| formula | space group | method | result |
|---|---|---|---|
| triclinic C₁₆H₂₀NiO₁₀ | P-1, #2 | r2SCAN+rVV10 | elastic modulus c44 6.9 GPa; elastic modulus c55 33.5 GPa; elastic modulus c66 8.8 GPa; elastic modulus c14 -5.9 GPa; elastic modulus c15 24.9 GPa; elastic modulus c16 -5.1 GPa |
| hexagonal Ru₃Pt | P-6m2, #187 | r²SCAN | ε_2 at 0.5 eV excluding the intraband (Drude) term 110; ε_2 at 0.75 eV excluding the intraband (Drude) term 98; ε_2 at 1 eV excluding the intraband (Drude) term 80; ε_2 at 1.25 eV excluding the intraband (Drude) term 69; ε_2 at 1.5 eV excluding the intraband (Drude) term 49; ε_2 at 2 eV excluding the intraband (Drude) term 44 |